Calculated properties

the Σ9 (111)/(-1-15)[1-10] asymmetric tilt grain boundary in diamond-cubic Ge; DFT (r2SCAN); nearest-neighbour Ge–Ge distance: 2.40 Å